{"compound": "rhombohedral Sc4AgZnAl2", "space_group": "R-3m, No. 166", "method": "r²SCAN", "interband ε2 (3 eV)": 12, "interband ε2 (5 eV)": 6.6}
{"compound": "orthorhombic CaZr2N3", "space_group": "Immm, No. 71", "method": "r²SCAN", "interband ε2 (3 eV)": 4.4, "interband ε2 (5 eV)": 6.3}
{"compound": "tetragonal Ca4PdAu3", "space_group": "I4/mmm, No. 139", "method": "r²SCAN", "interband ε2 (3 eV)": 4.7, "interband ε2 (5 eV)": 5.9}
{"compound": "trigonal ordered Ba0.5Ca0.5CuGa", "space_group": "P-3m1, No. 164", "method": "r²SCAN", "interband ε2 (0.5 eV)": 39, "interband ε2 (0.75 eV)": 23, "interband ε2 (1 eV)": 24, "interband ε2 (1.25 eV)": 30, "interband ε2 (1.5 eV)": 21, "interband ε2 (2 eV)": 12}
{"compound": "monoclinic MgGa", "space_group": "C2/m, No. 12", "method": "r²SCAN", "interband ε2 (3 eV)": 9.4, "interband ε2 (5 eV)": 2.0}
{"compound": "tetragonal PtZn8", "space_group": "I4/mmm, No. 139", "method": "r²SCAN", "interband ε2 (0.5 eV)": 91, "interband ε2 (0.75 eV)": 67, "interband ε2 (1 eV)": 61, "interband ε2 (1.25 eV)": 45, "interband ε2 (1.5 eV)": 34, "interband ε2 (2 eV)": 20}
{"compound": "tetragonal VRu2Be", "space_group": "P4/mmm, No. 123", "method": "r²SCAN", "interband ε2 (0.5 eV)": 32, "interband ε2 (0.75 eV)": 19, "interband ε2 (1 eV)": 22, "interband ε2 (1.25 eV)": 28, "interband ε2 (1.5 eV)": 33, "interband ε2 (2 eV)": 37}
{"compound": "tetragonal Zr5SnP2", "space_group": "I4/mcm, No. 140", "method": "r²SCAN", "interband ε2 (0.5 eV)": 56, "interband ε2 (0.75 eV)": 47, "interband ε2 (1 eV)": 37, "interband ε2 (1.25 eV)": 28, "interband ε2 (1.5 eV)": 23, "interband ε2 (2 eV)": 16}
{"compound": "tetragonal Pd7CuSb2", "space_group": "I4/mmm, No. 139", "method": "r²SCAN", "interband ε2 (3 eV)": 12, "interband ε2 (5 eV)": 5.1}
{"compound": "orthorhombic Ni2InSn2", "space_group": "Pmmn, No. 59", "method": "r²SCAN", "interband ε2 (3 eV)": 11, "interband ε2 (5 eV)": 8.9}
{"compound": "orthorhombic Ba3GaAlGe2", "space_group": "Imm2, No. 44", "method": "r²SCAN", "interband ε2 (0.5 eV)": 5.5, "interband ε2 (0.75 eV)": 7.7, "interband ε2 (1 eV)": 11, "interband ε2 (1.25 eV)": 12, "interband ε2 (1.5 eV)": 12, "interband ε2 (2 eV)": 14}
{"compound": "Sr4YTi3O12", "space_group": "Im-3m", "method": "r²SCAN", "interband ε2 (3 eV)": 0.03, "interband ε2 (5 eV)": 3.9}
{"compound": "monoclinic La2Pt6Sn", "space_group": "C2/m, No. 12", "method": "r²SCAN", "interband ε2 (3 eV)": 13, "interband ε2 (5 eV)": 8.8}
{"compound": "orthorhombic LaPtAl", "space_group": "Pbcm, No. 57", "method": "r²SCAN", "interband ε2 (0.5 eV)": 57, "interband ε2 (0.75 eV)": 45, "interband ε2 (1 eV)": 35, "interband ε2 (1.25 eV)": 33, "interband ε2 (1.5 eV)": 26, "interband ε2 (2 eV)": 19}
{"compound": "monoclinic Y6CP2Te3", "space_group": "C2/m, No. 12", "method": "r²SCAN", "interband ε2 (0.5 eV)": 1.6, "interband ε2 (0.75 eV)": 0.54, "interband ε2 (1 eV)": 0.59, "interband ε2 (1.25 eV)": 0.87, "interband ε2 (1.5 eV)": 0.93, "interband ε2 (2 eV)": 5.9}
{"compound": "hexagonal MgZrAl", "space_group": "P-62m, No. 189", "method": "r²SCAN", "interband ε2 (0.5 eV)": 52, "interband ε2 (0.75 eV)": 46, "interband ε2 (1 eV)": 40, "interband ε2 (1.25 eV)": 28, "interband ε2 (1.5 eV)": 22, "interband ε2 (2 eV)": 22}
{"compound": "tetragonal ScZr2Ti2", "space_group": "P4/mbm, No. 127", "method": "r²SCAN", "interband ε2 (0.5 eV)": 50, "interband ε2 (0.75 eV)": 40, "interband ε2 (1 eV)": 34, "interband ε2 (1.25 eV)": 33, "interband ε2 (1.5 eV)": 29, "interband ε2 (2 eV)": 27}
{"compound": "CaAgGa2Al2", "space_group": "P-3m1", "method": "r²SCAN", "interband ε2 (3 eV)": 19, "interband ε2 (5 eV)": 5.0}
{"compound": "La4PdPTe2", "space_group": "P2/m", "method": "r2SCAN+rVV10", "interband ε2 (3 eV)": 6.2, "interband ε2 (5 eV)": 8.9}
{"compound": "hexagonal Mg3Ga2Al3", "space_group": "P6_3/mmc, No. 194", "method": "r²SCAN", "interband ε2 (3 eV)": 11, "interband ε2 (5 eV)": 2.4}
{"compound": "Ti4InC3", "space_group": "P63/mmc", "method": "r²SCAN", "interband ε2 (3 eV)": 18, "interband ε2 (5 eV)": 12}
{"compound": "monoclinic PdPt8Al2", "space_group": "C2/m, No. 12", "method": "r²SCAN", "interband ε2 (3 eV)": 12, "interband ε2 (5 eV)": 5.4}
{"compound": "orthorhombic Y4IrGe8", "space_group": "Pmm2, No. 25", "method": "r²SCAN", "interband ε2 (3 eV)": 15, "interband ε2 (5 eV)": 9.5}
{"compound": "1T-vanadium disulfide", "method": "r2SCAN+rVV10", "interband ε2 (0.5 eV)": 33, "interband ε2 (0.75 eV)": 27, "interband ε2 (1 eV)": 30, "interband ε2 (1.25 eV)": 19, "interband ε2 (1.5 eV)": 10, "interband ε2 (2 eV)": 14}
{"compound": "trigonal La2YSb3", "space_group": "P-3m1, No. 164", "method": "r2SCAN+rVV10", "interband ε2 (3 eV)": 11, "interband ε2 (5 eV)": 9.9}
{"compound": "hexagonal V6Zn2C", "space_group": "P-62m, No. 189", "method": "r²SCAN", "interband ε2 (3 eV)": 21, "interband ε2 (5 eV)": 7.9}
{"compound": "Zr3Pd3Al2", "space_group": "P63/mcm", "method": "r²SCAN", "interband ε2 (3 eV)": 13, "interband ε2 (5 eV)": 9.7}
{"compound": "orthorhombic Cu2NiAl", "space_group": "Pmmn, No. 59", "method": "r²SCAN", "interband ε2 (3 eV)": 9.2, "interband ε2 (5 eV)": 8.3}
{"compound": "trigonal Hf2PdCu3Al2", "space_group": "P3m1, No. 156", "method": "r²SCAN", "interband ε2 (0.5 eV)": 34, "interband ε2 (0.75 eV)": 43, "interband ε2 (1 eV)": 26, "interband ε2 (1.25 eV)": 21, "interband ε2 (1.5 eV)": 20, "interband ε2 (2 eV)": 18}
{"compound": "tetragonal CuIn5", "space_group": "P4/mmm, No. 123", "method": "r²SCAN", "interband ε2 (0.5 eV)": 100, "interband ε2 (0.75 eV)": 79, "interband ε2 (1 eV)": 48, "interband ε2 (1.25 eV)": 37, "interband ε2 (1.5 eV)": 28, "interband ε2 (2 eV)": 17}
{"compound": "tetragonal LaNiGeSi2", "space_group": "I4mm, No. 107", "method": "r²SCAN", "interband ε2 (0.5 eV)": 49, "interband ε2 (0.75 eV)": 42, "interband ε2 (1 eV)": 35, "interband ε2 (1.25 eV)": 28, "interband ε2 (1.5 eV)": 29, "interband ε2 (2 eV)": 25}
{"compound": "orthorhombic Mg5Rh6As", "space_group": "Immm, No. 71", "method": "r²SCAN", "interband ε2 (3 eV)": 11, "interband ε2 (5 eV)": 7.0}